DFT results

compound, space group, case, method, calculated electronic band gap [eV]
MgCoIrSn, F-43m, on the lattice of MgRuIrSn, optB86b-vdW+SOC, 0.00